Calculated properties

When rhombohedral sodium gallium chromium oxide (Na3GaCr3O8) (R-3m) is calculated with HSE06, the theoretical band gap is 0.8 eV.